Simulation summary

Calculations on a Ga dopant on an As site in zirconium nickel arsenide ZrNi5As (P4/mmm) (1 of 4 replaced) with HSE06 hybrid DFT yield an energy of substitution of 0.09 eV.
With PET-OMat-S (machine-learned potential), we obtain for a Br dopant on a S site (next to 3 Pt) in Sn2Pt3S2Se8 (P3m1) (1 of 6 replaced) (remark: doubtful: it includes the strain energy of another functional's geometry) an energy of substitution of 0.19 eV.
With r2SCAN meta-GGA, we obtain for Al substituting for Ge (site 1 of 2) in Hf3Ge3N8 (C2) (1 in 6) an energy of substitution of -1.43 eV.
Calculations on a Pd dopant on a Fe site (15-fold site) in eta-Fe5Si3 (1 of 20 replaced) with DFT (PBEsol) yield an energy of substitution of -0.12 eV.